First-principles data

Compound	Space group	System	Functional	Remark	Result
Al2Au	Fm-3m, no. 225	freestanding 1.7 nm (100) film, 11 atomic layers, both faces Al-terminated	PBEsol on rescaled r2SCAN geometries	this method missed its lab check on elements' work functions	work function 4.39 eV
Si2Ti	Cmcm, no. 63	freestanding 1.78 nm (001) film, 10 atomic layers	r²SCAN	this method missed its lab check on elements' work functions	work function 4.47 eV
bare Rh(111) following chlorine adsorption, 5.4 × 10¹⁴ cm⁻² Cl added	-	0.75 nm² cell	rev-vdW-DF2//r2SCAN+rVV10	r2SCAN+rVV10 missed its lab check on level shifts; r2SCAN+rVV10's magnetism here may be an artefact	work function 5.23 eV; work function change upon surface modification -0.22 eV
tungsten (110) surface with a half-monolayer (2×1) oxygen overlayer in threefold hollow sites, after adsorption of 10.6 fluorine atoms per square nanometer	-	1.13 nm² cell	r2SCAN+rVV10	a rebuilt layer, which a real surface needn't reach; this method missed its lab check on level shifts	work function 6.08 eV; work function change upon surface modification 0.96 eV